{"formula": "CrO2 (chromium dioxide)", "sg": "Pnma", "xc": "r²SCAN", "unit cell dimension a [angstrom]": 9.203, "unit cell dimension b [angstrom]": 2.915, "c lattice constant [angstrom]": 4.656}
{"formula": "TiMo3S4Se4", "sg": "P3m1", "case": "P_S defect (site 1 of 4), sublattice concentration 1/16", "xc": "r²SCAN+D3(BJ)", "unit cell dimension a [angstrom]": 3.279, "c lattice constant [angstrom]": 24.98, "avg. dopant–NN distance (3 neighbors) [angstrom]": 2.409, "atomic volume change ΔΩ/Ω_0 [%]": -0.466}